Calculated properties

| formula | space group | case | functional | remark | result |
|---|---|---|---|---|---|
| ordered MgHf0.5Zr0.5IrGa | No. 115 | - | PET-OMat-S (machine-learned potential) | - | Hill shear modulus 40.12 GPa; E_VRH 108.6 GPa; C11 197.2 GPa; C12 54.74 GPa; C13 115.6 GPa; C33 150.9 GPa |
| RuIr2Si2 | No. 164 | - | PET-OMat-S (machine-learned potential) | - | Hill shear modulus 83.49 GPa; E_VRH 222.9 GPa; C11 352.1 GPa; C12 162.2 GPa; C13 186.3 GPa; C33 266.9 GPa |
| ordered In0.8Al0.2P | No. 119 | - | PET-OMat-S (machine-learned potential) | - | Hill shear modulus 33.99 GPa; E_VRH 86.33 GPa; C11 114.6 GPa; C12 25.59 GPa; C13 47.68 GPa; C33 91.97 GPa |
| Ba3AsClBr2 | No. 123 | constrained to the Sr3AsClBr2 lattice | GGA-PBEsol | - | Hill shear modulus 18.88 GPa; E_VRH 51.05 GPa; C11 144.4 GPa; C12 15.79 GPa; C13 14.11 GPa |
| Nb9Cu | Cmmm | - | PET-OMat-S (machine-learned potential) | - | Hill shear modulus 30.61 GPa; E_VRH 86.51 GPa; isotropic Poisson ratio (VRH) 0.413; longitudinal wave speed cL in a polycrystal 4.960 km/s; S-wave velocity of the polycrystalline material 1.907 km/s; Debye temperature derived from elastic moduli 246.8 K |
| ZnSnS3 | No. 148 | - | MACE-MPA-0 (machine-learned potential) | - | Hill shear modulus 12.36 GPa; E_VRH 32.41 GPa; C11 111.8 GPa; C12 46.27 GPa; C13 4.95 GPa; C33 20.38 GPa |
| Cu2Te | No. 14 | - | r²SCAN+D3(BJ) | - | Hill shear modulus 26.69 GPa; E_VRH 72.01 GPa; energy difference ΔE with respect to the C2/m phase 53.42 meV per atom; isotropic Poisson ratio (VRH) 0.349; longitudinal wave speed cL in a polycrystal 3.753 km/s; S-wave velocity of the polycrystalline material 1.807 km/s |
| HfNi4Li | No. 216 | - | SevenNet-l3i5 (machine-learned potential) | - | Hill shear modulus 54.35 GPa; E_VRH 147.8 GPa; C11 233.3 GPa; C12 146.7 GPa; C44 63.24 GPa; isotropic Poisson ratio (VRH) 0.360 |
| KLiZnS2 | No. 119 | - | GGA-PBEsol | - | Hill shear modulus 18.20 GPa; E_VRH 46.21 GPa; C11 85.56 GPa; C12 9.85 GPa; C13 15.24 GPa |
| ordered Cs1.5K0.5AgAs | No. 6 | constrained to the Cs3KAg2P2 lattice | PET-MAD-S 1.6+D3(BJ) (machine-learned potential) | - | Hill shear modulus 11.99 GPa; E_VRH 31.27 GPa; isotropic Poisson ratio (VRH) 0.304; longitudinal wave speed cL in a polycrystal 2.870 km/s; S-wave velocity of the polycrystalline material 1.524 km/s; Debye temperature derived from elastic moduli 159.2 K |
| Ag9Cu | No. 47 | - | PET-MAD-S 1.6 (machine-learned potential) | - | Hill shear modulus 29.30 GPa; E_VRH 79.26 GPa; isotropic Poisson ratio (VRH) 0.352; longitudinal wave speed cL in a polycrystal 3.554 km/s; S-wave velocity of the polycrystalline material 1.697 km/s; Debye temperature derived from elastic moduli 221.5 K |
| BeZn2SeTe2 | No. 156 | - | PET-OMAD-S (machine-learned potential) | - | Hill shear modulus 28.45 GPa; E_VRH 72.85 GPa; C11 96.85 GPa; C12 34.54 GPa; C13 30.33 GPa; C33 113.9 GPa |
| AuRhS2 | No. 13 | constrained to the AuCoS2 lattice | r²SCAN | - | Hill shear modulus 36.43 GPa; E_VRH 102.4 GPa; isotropic Poisson ratio (VRH) 0.405; longitudinal wave speed cL in a polycrystal 5.004 km/s; S-wave velocity of the polycrystalline material 2.001 km/s; Debye temperature derived from elastic moduli 264.5 K |
| Nb2Mo5Co | No. 47 | - | PET-OMat-S (machine-learned potential) | - | Hill shear modulus 82.56 GPa; E_VRH 219.6 GPa; isotropic Poisson ratio (VRH) 0.330; longitudinal wave speed cL in a polycrystal 5.846 km/s; S-wave velocity of the polycrystalline material 2.945 km/s; Debye temperature derived from elastic moduli 391.8 K |
| ordered MnSe0.5S0.25Te0.25 | No. 121 | - | PET-OMat-S (machine-learned potential) | not the ground state | Hill shear modulus 15.14 GPa; E_VRH 40.53 GPa; C11 53.93 GPa; C12 36.81 GPa; C13 35.81 GPa; C33 52.54 GPa |
| Fr3RbK2Bi2 | No. 156 | - | PET-MAD-S 1.6 (machine-learned potential) | - | Hill shear modulus 5.26 GPa; E_VRH 13.46 GPa; C11 16.54 GPa; C12 7.66 GPa; C13 6.07 GPa; C33 18.98 GPa |
| BaAl2Sn2O8 | No. 147 | - | r²SCAN | - | Hill shear modulus 24.12 GPa; E_VRH 65.52 GPa; C11 120.8 GPa; C12 67.52 GPa; C13 53.98 GPa |
| CsAcS2 | No. 194 | - | SevenNet-l3i5 (machine-learned potential) | - | Hill shear modulus 16.54 GPa; E_VRH 41.82 GPa; C11 53.71 GPa; C12 17.73 GPa; C13 17.40 GPa; C33 53.75 GPa |
| Mg4PdAu2 | R-3m | - | PET-OMat-S (machine-learned potential) | - | Hill shear modulus 29.69 GPa; E_VRH 77.72 GPa; C11 109.0 GPa; C12 54.64 GPa; C13 43.83 GPa; C33 108.2 GPa |
| Sc4GaC2Pb | P-6m2 | - | PET-OMAD-S (machine-learned potential) | - | Hill shear modulus 50.51 GPa; E_VRH 125.5 GPa; C11 165.5 GPa; C12 52.85 GPa; C13 34.47 GPa; C33 158.6 GPa |
| Sn3PdNi12 | No. 123 | - | MACE-MPA-0 (machine-learned potential) | - | Hill shear modulus 79.26 GPa; E_VRH 206.2 GPa; C11 250.1 GPa; C12 135.3 GPa; C13 137.3 GPa; C33 231.9 GPa |
| Ti7Ni | Im-3m | - | MEAM (force field) | - | Hill shear modulus 21.40 GPa; E_VRH 60.38 GPa; C11 114.3 GPa; C12 111.9 GPa; C44 65.68 GPa; isotropic Poisson ratio (VRH) 0.411 |
| Mg3HgZn2S6 | No. 8 | - | PET-OMAD-S (machine-learned potential) | - | Hill shear modulus 19.69 GPa; E_VRH 53.42 GPa; isotropic Poisson ratio (VRH) 0.356; longitudinal wave speed cL in a polycrystal 4.828 km/s; S-wave velocity of the polycrystalline material 2.281 km/s; Debye temperature derived from elastic moduli 273.5 K |
| In2S2Se | No. 166 | - | rev-vdW-DF2 | - | Hill shear modulus 23.16 GPa; E_VRH 58.02 GPa; C11 110.0 GPa; C12 37.97 GPa; C13 19.12 GPa |